compound & symmetry & method & remark & logarithmic volume derivative of the magnetic moment & bulk modulus under hydrostatic loading [GPa] \\
\hline
CaMn2Si2C & P4/mmm, No. 123 & r2SCAN & - & 1.36 & 103 \\
Mn3Ir & Cmcm, No. 63 & r2SCAN & - & 0.69 & 138 \\
EuMn2As2 & P-3m1 & r2SCAN & - & 0.22 & 56.5 \\
ScFe3Rh4 & P4/mmm, No. 123 & r2SCAN & - & 0.29 & 191 \\
Ti3Mn4Si4 & Immm, No. 71 & r2SCAN & - & 1.82 & 140 \\
Sc2TiIn & Cmcm, No. 63 & r2SCAN & - & 0.39 & 73.6 \\
Ti2ZnAl & P4/mmm, No. 123 & r2SCAN & - & 0.72 & 115 \\
MnNi5Al4 & P4/mmm, No. 123 & r2SCAN & - & 0.57 & 170 \\
GdZrSb & I4/mmm, No. 139 & r²SCAN+rVV10 & - & 0.14 & 84.7 \\
Ti2CrB2 & P4/mbm, No. 127 & r2SCAN & - & 2.92 & 207 \\
Ba2Ir7O18 & P-1, No. 2 & r2SCAN & - & 2.71 & 141 \\
La6RhGe2 & P-62m & r2SCAN & - & 11.6 & 54.4 \\
Ba3RuO6 & C2/m & r2SCAN & - & 0.18 & 93.5 \\
Co3Ni8 & C2/m, No. 12 & r2SCAN & - & 0.53 & 220 \\
Sr4InGe & C2/c, No. 15 & r2SCAN & - & 2.12 & 16.0 \\
La2CoPtN & P4/mmm & r2SCAN & - & 1.18 & 110 \\
SrMn2O6 & P-31m, No. 162 & r²SCAN+U & - & 0.95 & 96.3 \\
Ti6Al2Ge & P-62m & r2SCAN & - & 4.46 & 119 \\
Ti5S8 & Cm & r²SCAN+rVV10 & - & 3.64 & 49.0 \\
Ni3Pd7 & C2/m, No. 12 & r2SCAN & - & 0.33 & 175 \\
Fe2AlSi & P4/mmm & r2SCAN & - & 1.34 & 237 \\
Sc3Fe7Ga2 & R-3m & r2SCAN & - & 1.07 & 112 \\
TmCo6Ge6 & P6/mmm, No. 191 & r2SCAN & 4f moments left out & 9.89 & 146 \\
Sc3MoMn8 & P1, No. 1 & r2SCAN & - & 1.14 & 71.8 \\
MnPt5Zn4 & P4/mmm, No. 123 & r2SCAN & - & 0.41 & 193 \\
CrAuAl2 & P4/mmm, No. 123 & r2SCAN & - & 1.19 & 120 \\
Sr2MnScO6 & Fm-3m & r²SCAN+U & - & 0.18 & 162 \\
Er3Ni13B2 & P6/mmm, No. 191 & r2SCAN & 4f moments left out & 1.80 & 175 \\
VCr3Ir4 & I4/mmm, No. 139 & r2SCAN & - & 1.64 & 237 \\
YHfFe4 & F-43m, No. 216 & r2SCAN & - & 0.96 & 126 \\
Hf2VRh & P4/mmm, No. 123 & r2SCAN & - & 1.54 & 144 \\
WFe5Si4 & P4/mmm, No. 123 & r2SCAN & - & 8.78 & 245 \\